Computed values

tetragonal As1 Ba1 Ni2 P1 (I4mm) by GGA-PBE => calculated band gap 0.00 eV
hexagonal Ag1 Au1 Ba2 Bi2 (P-6m2), uniaxial strain ε = -2% along [0001] by PET-OMat-S (machine-learned potential) => volume 33.7 Å3/atom
orthorhombic As2 Ga1 In2 P1 (Immm) by PET-OMat-S (machine-learned potential) => Voigt–Reuss–Hill shear modulus 23.89 GPa, Hill Young's modulus E_H 63.34 GPa, ν_H 0.325, longitudinal wave speed c_L in a polycrystal 3.875 km s⁻¹, S-wave velocity of the polycrystalline material 1.971 km s⁻¹, Θ_D (elastic) 236.1 K
wurtzite MgTe (P63mc), +0.5% isotropic strain within the (0001) plane by r2SCAN meta-GGA => average electron effective mass 0.20 mₑ